A two-dimensional structure of Hf2ZrSnSe4Te3S was studied in PBEsol (remark: doubtful: the cell and its end members may not have kept one structure), where its ΔE_mix vs. isostructural 2D Hf2Zr2Se4Te3S and 2D Hf2Sn2Se4Te3S equals 8.018 meV/atom.